clean (-111) surface of monoclinic ZrO2, one impact of a neutral 25 eV Ar atom, normal incidence (θ = 0°), target point 0.1 Å from the highest Zr atom, passing 1.71 Å from O at top level and 0.10 Å from Zr 0.9 Å beneath the top, slab held at 0 K, depth below the uppermost host atom (negative values above it) by r2SCAN molecular dynamics (remark: one trajectory, not a mean) -> projectile d_NN (t = 40.9 fs) 2.36 Å, projectile d_NN (t = 55.2 fs) 2.89 Å, projectile d_NN (t = 67.5 fs) 3.46 Å
GaN(0001) partially Cl-terminated, 3 Cl to every 4 top-layer Ga, one impact of a neutral 25 eV Ar atom, incident along the normal, aimed at a point 0.1 Å from the middle of the widest gap between the top atoms, trajectory axis 0.89 Å from Ga sitting 0.1 Å below the top and 0.96 Å from N sitting 0.7 Å below the top, slab temperature 0 K, depth below the host's uppermost atom (above it counts as negative) by r2SCAN molecular dynamics (remark: one trajectory, not a mean) -> projectile d_NN (t = 40.8 fs) 1.63 Å, projectile d_NN (t = 42.7 fs) 1.68 Å, projectile d_NN (t = 77.6 fs) 2.47 Å, projectile d_NN (t = 116.9 fs) 3.18 Å, projectile d_NN (t = 155.8 fs) 3.35 Å, projectile d_NN (t = 195.1 fs) 3.89 Å
chlorinated m-HfO2(-111) with 2.3 terminal Cl and 6.9 bridging Cl per nm², one impact of a neutral 15 eV Ar atom, incident along the normal, aimed at a point 0.1 Å from the middle of the widest gap between the top atoms, trajectory axis 0.14 Å from O sitting 0.6 Å below the top and 1.89 Å from Hf sitting 0.1 Å below the top, slab temperature 0 K, depth below the host's uppermost atom (above it counts as negative) by r2SCAN molecular dynamics (remark: one trajectory, not a mean) -> projectile d_NN (t = 53.7 fs) 1.97 Å, projectile d_NN (t = 58.9 fs) 2.08 Å, projectile d_NN (t = 132.3 fs) 2.69 Å, projectile d_NN (t = 195.3 fs) 3.09 Å, projectile d_NN (t = 219.3 fs) 3.08 Å, projectile d_NN (t = 267.3 fs) 3.69 Å
bare (100) face of Ge with tilted dimers in p(2×2) periodicity, one impact of a neutral 50 eV Ar atom, 0° off normal, aimed 0.1 Å from the uppermost Ge, initial line of flight 0.10 Å from top Ge and 1.87 Å from Ge at depth 1.6 Å, T_sub = 0 K, depth w.r.t. the uppermost host atom (+ below, − above) by r2SCAN molecular dynamics (remark: one trajectory, not a mean) -> projectile d_NN (t = 0.8 fs) 3.87 Å, projectile d_NN (t = 5 fs) 3.22 Å, projectile d_NN (t = 9.2 fs) 2.58 Å, projectile d_NN (t = 13.5 fs) 1.94 Å, projectile d_NN (t = 18.2 fs) 1.36 Å, projectile d_NN (t = 20.3 fs) 1.31 Å
clean W(110) dosed with 14.2 F atoms per nm², one impact of a neutral 25 eV Ar atom, θ = 0°, impact point 0.1 Å from the topmost atom, F, trajectory 0.08 Å from F sitting 1.6 Å above the top and 1.37 Å from top-level W, T = 0 K, depth measured downward from the host's top atom, negative above it by r2SCAN molecular dynamics (remark: one trajectory, not a mean) -> projectile d_NN (t = 1.2 fs) 3.22 Å, projectile d_NN (t = 7.1 fs) 2.57 Å, projectile d_NN (t = 13 fs) 1.95 Å, projectile d_NN (t = 20.5 fs) 1.52 Å, projectile d_NN (t = 21.8 fs) 1.53 Å, projectile d_NN (t = 48.7 fs) 2.20 Å
Cl-modified Si(100) (10.2 Cl nm⁻² added to the bare p(2×2) buckled-dimer reconstruction), one impact of a neutral 25 eV Xe atom, 0° incidence (along the normal), aimed 0.1 Å from the top Si atom, passing an Cl 1.0 Å above the top at 1.85 Å and an Si at the top at 0.10 Å, slab temperature 0 K, depths from the uppermost host atom, positive into the slab by r2SCAN molecular dynamics (remark: one trajectory, not a mean) -> projectile d_NN (t = 1.3 fs) 4.06 Å, projectile d_NN (t = 11.6 fs) 3.52 Å, projectile d_NN (t = 22.3 fs) 3.00 Å, projectile d_NN (t = 33.5 fs) 2.60 Å, projectile d_NN (t = 46 fs) 2.19 Å, projectile d_NN (t = 51.9 fs) 2.04 Å
initially bare TiN(100), after 2.8 exchanges per nm² of N for 3 Cl, one impact of a neutral 25 eV Ar atom, incident along the normal, aimed at a point 0.1 Å from the highest Ti atom, on a line that passes 0.10 Å from Ti at the top and 0.09 Å from N 1.9 Å below the top, slab at 0 K, depths below the host's highest atom, negative above it by r2SCAN molecular dynamics (remark: one trajectory, not a mean) -> projectile d_NN (t = 48.5 fs) 2.81 Å, projectile d_NN (t = 64.8 fs) 3.43 Å, projectile d_NN (t = 81.5 fs) 3.91 Å, projectile d_NN (t = 98.2 fs) 4.17 Å, projectile d_NN (t = 115.1 fs) 4.27 Å, projectile d_NN (t = 131.9 fs) 4.45 Å
clean Si0.5Ge0.5(100)-p(2×2) surface with buckled dimers, one impact of a neutral 50 eV Ar atom, normal incidence, aimed 0.1 Å from the highest Si atom, along a line passing 0.10 Å from Si 0.9 Å below the top and 1.97 Å from Ge 3.1 Å below the top, slab at 0 K, depths measured down from the host's highest atom, negative above it by r2SCAN molecular dynamics (remark: one trajectory, not a mean) -> projectile d_NN (t = 31.1 fs) 2.41 Å, projectile d_NN (t = 55.5 fs) 2.27 Å, projectile d_NN (t = 109.6 fs) 3.44 Å, projectile d_NN (t = 160.9 fs) 2.80 Å, projectile d_NN (t = 228.9 fs) 3.39 Å, projectile d_NN (t = 288.9 fs) 4.06 Å